{"compound": "bulk NiCl2", "space_group": "R-3m", "system": "etch reaction NiCl2(s) + 2 Hacac(g) → Ni(acac)2(g) + 2 HCl(g)", "method": "HSE06-D3(BJ)//r²SCAN+rVV10", "remark": "only r2SCAN+rVV10 has a lab check's verdict; another spin state is close in energy", "overall reaction energy per removed atom [eV]": 2.26}